Calculated properties

ordered GaTe0.5Se0.5 (P6_3mc, hexagonal), free-standing 2D crystal, 1-layer slab | SCAN | hole mass (harmonic mean over directions) 0.195 m_e
ordered NaMgSb0.25P0.75 (Cm, monoclinic) | BLYP (remark: doubtful) | hole mass (harmonic mean over directions) 0.291 m_e